First-principles data

| Formula | Case | Functional | Remark | Result |
|---|---|---|---|---|
| α-cristobalite SiO2(101) with a single-silanol density of 4.9 nm⁻² | reaction Al-O-H* + ZrCl4 → Al-O-ZrCl3* + HCl (next cycle's ligand exchange; following O-H* + AlMe3 → O-AlMe2* + CH4 and then O-AlMe2* + H2O → O-AlMe(OH)* + CH4 and then O-AlMe(OH)* + H2O → O-Al(OH)2* + CH4; the grafted Al is bonded to one O and one OH of the surface), 1.63 nm² cell | transition-state theory on HSE06-D3(BJ)//r2SCAN+rVV10 | r2SCAN+rVV10 missed its lab check on barriers; the products lie above the transition state; the starting surface has a lower form | log10(kf/s⁻¹) at 100 °C starting from the adsorbed pre-reaction complex 0.4; log10(kf/s⁻¹) at 200 °C starting from the adsorbed pre-reaction complex 3.0; log10(kf/s⁻¹) at 300 °C starting from the adsorbed pre-reaction complex 4.8; log10(kf/s⁻¹) at 400 °C starting from the adsorbed pre-reaction complex 6.0 |
| slab of Ge(111) whose top-layer atoms are each capped with one H | etch step (*Ge)SiHCl2 → *GeH + SiCl2(g) (SiCl2 leaving), 1.25 nm² cell | transition-state theory on HSE06-D3(BJ)//r2SCAN+rVV10 | r2SCAN+rVV10 missed its lab check on barriers | lg(k/s⁻¹) for surmounting the energy barrier at 25 °C -22.4; lg(k/s⁻¹) for surmounting the energy barrier at 250 °C -7.1; lg(k/s⁻¹) for surmounting the energy barrier at 600 °C 1.0 |